one Y adatom on free-standing monolayer 1H-MoS₂ with one Mo replaced by Nb | r2SCAN+rVV10 (remark: not checked against measurements; assumes that the spin changes freely) | barrier to pass through the sheet from where it lands: 5.75 eV
H-Ge(111) surface with each top Ge atom singly terminated, etch step (*Ge)Si(OH)3 + HF(g) + H2O(g) → *GeH + H2O(g) + SiF(OH)3(g) (HF breaking the last Si-Ge back bond, with H2O as the proton's relay), cell area 1.25 nm² | r2SCAN+rVV10 | change in the cell's outward dipole (after the step, with any gaseous product gone, from the surface before the step): -0.08 e Å
Si vacancy near the interface of nitrided SiO2 on Si0.75Ge0.25(110) strained to Si, 8.5 Å into Si₀.₇₅Ge₀.₂₅ from interface 1, site bonded to 3 Ge + 1 Si, EF at the Si₀.₇₅Ge₀.₂₅ VBM, against Si | HSE06 (remark: one site in one model; not checked against measurements) | formation energy (charge +2): 3.75 eV | formation energy (charge +1): 3.51 eV | formation energy (charge 0): 3.39 eV | formation energy (charge -1): 3.91 eV | formation energy (charge -2): 4.72 eV | formation energy (charge -3): 5.86 eV
oxygen-vacancy–hydrogen complex near the interface of Al₂O₃-capped GaN(0001), a-Al₂O₃/GaN(0001) Ga-face, interface 1, 4.8 Å into the a-Al₂O₃ | HSE06 (remark: one site in one model; not checked against measurements) | binding energy (positive if bound) relative to a free H atom (charge +1 before and after): 3.66 eV | binding energy (positive if bound) relative to a free H atom (charge 0 before and after): 1.35 eV | binding energy (positive if bound) relative to a free H atom (Fermi level at the CBM of GaN): 2.03 eV
diffusive transport of hydrogen along the Σ3[1-10](112) symmetric tilt GB in aluminum (fcc) | r2SCAN (remark: this method missed its lab check) | segregation energy from its most stable site in bulk Al (negative if bound): -0.34 eV
hydroxyl-terminated wurtzite ZnO(0001) with bridging OH at a surface density of 5.6 nm⁻², surface Zn atom (bonded to 3 O, and to Cl of the adsorbate; 1.3 Å below the adsorbate-free surface's top heavy atom) beside the adsorbed product of the step O-SnCl3* + H2O → O-SnCl2(OH)* + HCl (earlier: SnCl4 binds at O-H and loses Cl as HCl), surface coverage 0.92 nm⁻² | r2SCAN ΔSCF on r2SCAN+rVV10 geometries (remark: its lab check passed, but had no case like this; the slab has an unscreened polarization field; the slab's own field lowers the top's lines by roughly 0.2 eV against the substrate's; the product may have lower forms) | core-level Zn 2p3/2 binding-energy shift (relative to the substrate's own line): 0.16 eV | initial-state part of the Zn 2p3/2 shift (relative to the substrate's own line): 0.12 eV
the reaction BH3* → BH2* + H* on Rh(111) precovered with 1.3 hfac per nm², 1.57 nm² cell, hfac: hexafluoroacetylacetonate | harmonic transition-state theory on optB88-vdW//rev-vdW-DF2 (remark: the same calculation in rev-vdW-DF2 missed its lab check on clean surfaces' barriers) | log10 of the forward rate constant in s⁻¹ (200 °C): 12.9 | log10 of the forward rate constant in s⁻¹ (300 °C): 13.0 | log10 of the forward rate constant in s⁻¹ (400 °C): 13.1 | log10 of the backward rate constant in s⁻¹ (300 °C, per site at unit coverages): 11.7
(101)-oriented α-cristobalite SiO₂ with 4.9 single surface silanol groups per square nanometer, etch step (*O)3SiCl + HCl(g) + H2O(g) → (*O)2SiCl2 + *OH + H2O(g) (HCl breaking the Si-O back bond, with H2O as the proton's relay), cell area 1.63 nm² | rev-vdW-DF2//r2SCAN+rVV10 (remark: not checked against measurements; a better way to the gas may need less) | desorption energy of the gaseous product: 0.35 eV
unsupported 6-cation-layer slab model of the rutile (P42/mnm) TiO₂ (110) surface, p(2×1), clean surfaces, 1 La on Ti sites plus 1 H interstitial per 38 Å², dopants in the central layers | r2SCAN on r2SCAN+rVV10 geometries (remark: not checked against measurements) | solution energy (taking up hexagonal La2O3 and H2O and giving off rutile TiO2): 1.531 eV per La | magnitude of the change on doping in the vacuum-level step: 1.81 eV
gas-phase reaction Si(CH₃)₄ + N₂H₄ → Si(CH₃)₃(NHNH₂) + CH₄ | transition-state theory with Eckart tunneling on r2SCAN-D4//ωB97X-D3(BJ) (remark: the same calculation in ωB97M-V missed its lab check on rates) | log10 of the rate constant in cm³ molecule⁻¹ s⁻¹ (100 °C, high-pressure limit): -41.5 | log10 of the rate constant in cm³ molecule⁻¹ s⁻¹ (200 °C, high-pressure limit): -35.6 | log10 of the rate constant in cm³ molecule⁻¹ s⁻¹ (300 °C, high-pressure limit): -31.8 | log10 of the rate constant in cm³ molecule⁻¹ s⁻¹ (400 °C, high-pressure limit): -29.0
the reaction Ru(EtCp)(dmpd)* → Ru(cyclo[C(CH2CH3)CCHCHCH])(dmpd)* + H* on Ru(10-15), dmpd: 2,4-dimethylpentadienyl | harmonic transition-state theory on RPBE//rev-vdW-DF2 (remark: the barrier may be far too high, as the path may not begin at the reactant's lowest pose; no saddle, as the path falls straight to the products) | log10 of the forward rate constant in s⁻¹ (200 °C): 6.6 | log10 of the forward rate constant in s⁻¹ (300 °C): 7.6 | log10 of the forward rate constant in s⁻¹ (400 °C): 8.3 | log10 of the reaction probability per collision from the gas (300 °C): 0.0
wurtzite ZnO doped with 25% Cd on the cation sites, (0001) film, +2% biaxial strain, Zn₃₆Cd₁₂O₄₈ SQS cell, homogeneous polarization switching via the h-BN-like structure | HSE06 on r2SCAN+rVV10 geometries (remark: not checked against measurements) | switching barrier: 174.4 meV per formula unit
V_O–NH complex near the o-Hf₀.₅Zr₀.₅O₂(100)/a-SiO₂ interface, 0.3 Å deep in the o-phase Hf₀.₅Zr₀.₅O₂, relative to interface 1 | TASK (remark: one site in one model; a metastable level in HSE06; a nearby site is lower; a lower state of another sort isn't counted; includes a wider rearrangement of the stack; its depth differs with its charge; the same calculation in HSE06 missed its lab check) | transition level above valence band of orthorhombic Hf0.5Zr0.5O2 (+2/+1): 0.91 eV
C substituting for O, with H added, near the a-Al₂O₃/a-InGaZn₄O₇ interface, d_int = 0.3 Å (in a-Al₂O₃, from interface #1) | r2SCAN (remark: one site in one model; includes a wider rearrangement of the stack; not checked against measurements) | binding energy (positive if bound) relative to a free H atom (charge +4 before and after): 2.00 eV | binding energy (positive if bound) relative to a free H atom (charge +3 before and after): 3.05 eV | binding energy (positive if bound) relative to a free H atom (charge +2 before and after): 1.92 eV | binding energy (positive if bound) relative to a free H atom (Fermi level at the CBM of amorphous InGaZn4O7): 2.81 eV
a-InGaO (In:Ga = 1:1), In atom (bonded to 6 O; 3.57 Å from the defect) at an O vacancy (charge 0; the missing O was bonded to 3 In and 1 Ga; nearest metals Ga at 1.5 Å, In at 2.0 Å, In at 2.4 Å, In at 2.5 Å and Ga at 3.5 Å) | r2SCAN (remark: not checked against measurements; a learned potential made the glass; with the core hole its sign may differ) | initial-state In 1s binding-energy shift (relative to its element's mean in the defect-free film): -0.49 eV | initial-state In 1s binding-energy shift (relative to the same atom without the defect): -0.26 eV
m-HfO₂, silicon–yttrium complex (Si_{Hf}–Y_{Hf}), charge 0, spin 1/2, about C1 symmetry, nucleus: O with 3 Hf at 2.12 to 2.16 Å and 1 O at 2.13 Å, with the most spin | r2SCAN on HSE06 geometries (remark: a lower, rearranged state exists) | quadrupole coupling eQVzz/h of ¹⁷O: -6.64 MHz | net spin on the atom (in its Voronoi cell): 0.482 electrons
amorphous Ga-Zn oxide (Ga:Zn = 5:1), O atom (neighbours Ga at 1.84 Å (which has 4 O), Ga at 2.01 Å (4 O), Zn at 2.05 Å (5 O), Ga at 2.23 Å (5 O); 2.58 Å from the defect) at an O vacancy (charge +2; the missing O was bonded to 3 Ga; nearest metals Ga at 2.1 Å, Ga at 2.6 Å, Ga at 2.7 Å, Ga at 2.9 Å and Ga at 3.8 Å), 1 eV broadening, energy scale calibrated to ZnO's measured peak | r2SCAN with a full core hole (remark: such values missed their lab check; a learned potential made the glass; includes a lasting rearrangement of the glass) | onset of the O K-edge absorption (where the cross-section reaches 0.25 Mb): 532.27 eV | centroid of the O K-edge absorption (over 528 to 548 eV): 538.61 eV | peak energy of the O K-edge absorption (1st of 2 peaks): 534.6 eV | peak energy of the O K-edge absorption (2nd of 2 peaks): 537.7 eV
thermal ALD of NiSi on Ni/Si-terminated NiSi(111) using NiCl₂ and then SiH₂I₂, doses: 10 Pa for 2 s then 100 Pa for 10 s, with 5 s purges | a mean-field microkinetic model on optB88-vdW//rev-vdW-DF2 (worse than guessing on published processes) (remark: this model missed its lab check; growth may be false or begin too cold, as the functionals may put it too far downhill; growth from the precursor alone may be false; some by-products' volatility is assumed; self-limited growth; the amount may depend on the film's assumed reach; growth that counts as self-limited may still rise with the dose) | net Ni growth per cycle (400 °C): 19 atoms/nm² | net Si growth per cycle (400 °C): 19 atoms/nm²
InGaZnO₄ (amorphous, quench rate = 3 K/ps), O atom (bonded to 3 In and 1 Ga; 2.75 Å from the defect) at an O vacancy (charge +2; the missing O was bonded to 3 Ga; nearest metals Ga at 1.6 Å, Ga at 2.1 Å, Ga at 2.7 Å, Ga at 2.7 Å and In at 3.2 Å) | r2SCAN (remark: such values missed their lab check; a learned potential made the glass; includes a lasting rearrangement of the glass) | quadrupole coupling C_Q of ¹⁷O: 2.91 MHz | field-gradient asymmetry η: 0.21
uncovered (110) face of molybdenum, surface Mo atom (bonded to 10 Mo, and to 3 C of the adsorbate; 0.1 Å above the adsorbate-free surface's top heavy atom) beside the adsorbed product of the step CoCp2 → Co(C5H5)* + C5H5*, surface coverage 0.89 nm⁻² | r2SCAN ΔSCF on r2SCAN+rVV10 geometries (remark: its lab check passed, but had no case like this; the product may have lower forms) | core-level Mo 3d5/2 binding energy (from the Fermi level, calibrated to one measured line): 227.78 eV | core-level Mo 3d5/2 binding-energy shift (relative to the substrate's own line): -0.11 eV | initial-state part of the Mo 3d5/2 shift (relative to the substrate's own line): -0.01 eV | final-state (screening) part of the Mo 3d5/2 shift (relative to the substrate's own line): -0.10 eV
2H-MoSe₂ (#194), strontium substitutional on molybdenum, under the most favourable growth conditions for the dopant, Δμ_Sr = -4.74 eV and Δμ_Mo = -2.27 eV relative to the elemental phases | r2SCAN+rVV10 with HSE06 band edges (remark: not checked against measurements) | formation energy with Fermi level at valence band top (charge 0): 5.59 eV | formation energy with Fermi level at valence band top (charge -2): 6.70 eV
single Zn atom adsorbed at the B step edge (triangular microfacet) of Ir(111) | transition-state theory on PBEsol with r2SCAN+rVV10's prefactor (remark: the same calculation in r2SCAN+rVV10 missed its lab check on barriers) | rate per path of hopping along the step's foot (25 °C): 9.1e+06 s⁻¹ | rate per path of hopping along the step's foot (100 °C): 1.1e+08 s⁻¹ | rate per path of hopping along the step's foot (250 °C): 1.8e+09 s⁻¹ | rate per path of hopping along the step's foot (400 °C): 8.4e+09 s⁻¹
hydroxylated anatase TiO2(001), with 4.7 terminal OH per nm², N atom (in C8H26N4Zr; bonded to H, 2 C and Zr; donating an H bond to O; one of 2 alike) of reacted Zr(NMe2)4 (turned into C8H26N4Zr (with H2 from the slab, on O)), coverage 0.78 per nm² | HSE06 ΔSCF on r2SCAN+rVV10 geometries (remark: not checked against measurements; the real surface's full reconstruction is left out; other products may be lower) | core-level N 1s binding-energy shift (relative to N bonded to 2 C and Zr in gaseous Zr(NMe2)4): 2.21 eV
step Zr(CH₃)₂* + H* -> Zr(CH₃)* + CH₄* over Al-terminated D0₂₃ ZrAl₃(110) | harmonic transition-state theory on RPBE//rev-vdW-DF2 (remark: the saddle is only one stage's, and another may be higher; DFT didn't follow the whole path) | log10 of the forward rate constant in s⁻¹ (200 °C, per site at unit coverages): 5.1 | log10 of the forward rate constant in s⁻¹ (300 °C, per site at unit coverages): 6.6 | log10 of the forward rate constant in s⁻¹ (400 °C, per site at unit coverages): 7.7 | log10 of the backward rate constant in s⁻¹ (300 °C, per site at unit coverages): 1.9